Calculated properties

We ran DFT-r2SCAN on CaAg2Ge2 [I4/mmm] and found that its lowest ω_opt(Γ) (< 0 if imaginary) is 67.20 cm-1.
When intermetallic NiCuSn4 [P4/mmm] is calculated with AM05, the lowest ω_opt(Γ) (< 0 if imaginary) is 63.71 cm-1.
We ran MACE-MPA-0 (machine-learned potential) on CsKSe [P42/mmc] and found that its lowest ω_opt(Γ) (< 0 if imaginary) is 22.94 cm-1.
We ran SevenNet-0 (machine-learned potential) on PbSnSe2 (lead tin selenide) [R3m] and found that its lowest ω_opt(Γ) (< 0 if imaginary) is 30.89 cm-1.
We ran PET-MAD-S 1.6 (machine-learned potential) on intermetallic TaVWRu [P4mm] (-1.5% strain applied along the [110] axis) and found that its lowest ω_opt(Γ) (< 0 if imaginary) is 124.6 cm-1.
We ran PET-OMat-S (machine-learned potential) on KGdTe2 (potassium gadolinium telluride) [R-3m] (+0.8% strain applied along the [0001] axis) and found that its lowest ω_opt(Γ) (< 0 if imaginary) is 83.49 cm-1.
We ran DFT-PBEsol on ordered Al0.25Ga0.75P [P3m1] (+1.8% [0001]/[1-100] shear strain) and found that its lowest ω_opt(Γ) (< 0 if imaginary) is 62.38 cm-1.
We ran DFT-r2SCAN on MnAlF5 [Immm] (+1.6% biaxial strain in the (100) plane) and found that its lowest ω_opt(Γ) (< 0 if imaginary) is 69.94 cm-1.
When GeSi9C2 [Pmm2] is calculated with DFT-PBEsol, the lowest ω_opt(Γ) (< 0 if imaginary) is 79.72 cm-1.
We ran DFT-HSE06 on indium(III) arsenate [Cmcm] and found that its lowest ω_opt(Γ) (< 0 if imaginary) is 93.05 cm-1.
When copper(II) oxide [P4_2/mmc] is calculated with DFT-r2SCAN, the lowest ω_opt(Γ) (< 0 if imaginary) is 177.4 cm-1.
When ZrSn2C3 [Imm2] is calculated with DFT-PBEsol, the lowest ω_opt(Γ) (< 0 if imaginary) is 116.9 cm-1.